DFT results

MoS8W3 (Cm, no. 8), two-dimensional (2D) nanosheet, 1 layer; PBE+D3(BJ); electron affinity: 3.86 eV
(11-20)-oriented yttrium orthoaluminate surface (R-3c, no. 167), 8.0 Å film; PBE; surface energy σ: 1.21 J m⁻²
(11-20)-oriented PbSi2 surface (P3m1, no. 156), 6.3 Å film; rev-vdW-DF2 (remark: doubtful); vacuum work function: 4.74 eV
Hf3SSe5, tellurium substitutional on sulfur in a sheet, 1 in 4; optB88-vdW; computed widest gap in the density of states around E_F: 0.682 eV; computed gap between the highest occupied and lowest unoccupied levels: 0.682 eV